* solution-phase equilibrium [In(SO<sub>4</sub>)(H<sub>2</sub>O)<sub>5</sub>]⁺ ⇄ [In(SO<sub>4</sub>)(OH)(H<sub>2</sub>O)<sub>4</sub>] + H⁺ (solvent: water), ligand, in any protonation state: sulfate: DLPNO-CCSD(T)/CBS//B3LYP-D4 plus ωB97M-V/SMD solvation with no outer waters and a literature proton hydration energy (remark: the same calculation in ωB97M-V/SMD missed its lab check; the method's mean absolute error on like measurements is 4.4 log units) pKa at 25 °C 1.8